DFT results

## gaseous GeMe3(OCH2CF3), name: trimethyl(2,2,2-trifluoroethoxy)germane
ωB97X-D3(BJ) results
Ge-C distance (center to ligand): 1.945 Å
Ge-O distance: 1.813 Å
smallest C-Ge-C angle: 112 degrees
largest C-Ge-C angle: 113 degrees
smallest C-Ge-O angle: 103 degrees
largest C-Ge-O angle: 109 degrees